Formula & Space group & Functional & Linear dichroism of the O K edge [Mb] & Depth of the O K edge's first peak under the conduction band by the Bethe-Salpeter equation [eV] \\
\hline
NaAgO & I4/mmm & BSE on r²SCAN & 1.366 & 0.3 \\